Simulation summary

C12H20S6 (I41/a)
functional: r2SCAN+rVV10
electron effective mass m*: 4.20 m0

trigonal NaTl<sub>2</sub>AlBr<sub>6</sub> (P-3m1)
functional: r2SCAN+rVV10
electron effective mass m*: 0.66 m0

monoclinic RbCdScS<sub>3</sub> (P2<sub>1</sub>/m)
functional: r2SCAN+rVV10
electron effective mass m*: 1.00 m0

monoclinic Cs<sub>2</sub>PbThS<sub>4</sub> (P2/m)
functional: r2SCAN+rVV10
electron effective mass m*: 0.71 m0

triclinic Bi<sub>3</sub>O<sub>2</sub>(PO<sub>4</sub>)<sub>2</sub> (P-1)
functional: DFT (r2SCAN)
electron effective mass m*: 6.60 m0

orthorhombic Y<sub>2</sub>VO<sub>5</sub> (P2<sub>1</sub>2<sub>1</sub>2<sub>1</sub>)
functional: r2SCAN+U
electron effective mass m*: 6.00 m0

KCuMoCl6 (C2/c)
functional: r2SCAN+U+rVV10
electron effective mass m*: 32.00 m0

triclinic C<sub>15</sub>H<sub>16</sub>F<sub>3</sub>NO<sub>4</sub> (P-1)
functional: r2SCAN+rVV10
electron effective mass m*: 3.30 m0

orthorhombic PbLu<sub>2</sub>S<sub>4</sub> (Pnma)
functional: DFT (r2SCAN)
electron effective mass m*: 0.88 m0

monoclinic PbN2Cl2 (C2/m, no. 12)
functional: r2SCAN+rVV10
electron effective mass m*: 0.67 m0

orthorhombic CaIrO<sub>3</sub> (calcium iridate) (Cmcm)
functional: hybrid DFT (HSE06)
electron effective mass m*: 4.00 m0

monoclinic Rb<sub>2</sub>Zn<sub>2</sub>O<sub>3</sub> (C2/m)
functional: DFT (r2SCAN)
electron effective mass m*: 0.33 m0